DFT results

- amorphous In-Zn-O with In:Zn = 2:1, In atom (bonded to 5 O at 2.06 to 2.28 Å), defect-free, quenched sample 1: LAK on r²SCAN geometries (remark: such values missed their lab check, which had only other elements; a learned potential made the glass) quadrupole coupling C_Q of ¹¹⁵In -258 MHz
- transfer of one H atom from adsorbed cyclo[CH2CHCHCHCHCH] to the Ir(211) surface to leave adsorbed C6H6: r²SCAN+rVV10//rev-vdW-DF2 (remark: the same calculation in rev-vdW-DF2 missed its lab check) activation barrier from the adsorbed reactant 0.69 eV
- Cu_i in amorphous La2Hf2O7, Fermi level at mid-gap: DD-PBE0 on r²SCAN geometries (remark: not checked against measurements; a learned potential made the glass) most stable charge state 1 e
- amorphous In-Ga-O with In:Ga = 1:5, O atom (bonded to 3 Ga at 1.87 to 1.98 Å), defect-free, quenched sample 2: HSE06 on r²SCAN geometries (remark: such values missed their lab check; a learned potential made the glass) quadrupole coupling C_Q of ¹⁷O 4.92 MHz